Computed values

vdW-DF-C09 gives Pb3SSe2 in P21/m a volume of 28.2 Å³/atom.

r2SCAN+rVV10 gives VCoGe in Pnma a volume of 12.5 Å³/atom.

PET-OMAD-S (machine-learned potential) predicts that Cu8AgPd5In6Sn4 in Pm has a volume of 18.5 Å³/atom.

r²SCAN gives Bi2CuZnPd10 in I4/mmm, tetragonal a volume of 17.0 Å³/atom.